Calculated properties

Mg3Ir3Si8 (F-43m), (100) surface, ending in half a plane of Mg over 2 Si | r²SCAN | WF: 4.18 eV
La2NiPt0.75Ti0.25O6 (P21/c), random-alloy phase | r2SCAN+U | mean atomic volume: 12.4 A^3/atom